* Sn3Si6C (#44), +3% biaxial strain in the (001) plane: DFT-PBEsol longest distance from C to its first shell of neighbours 2.327 Å, strain normal to the (001) plane -2.728 %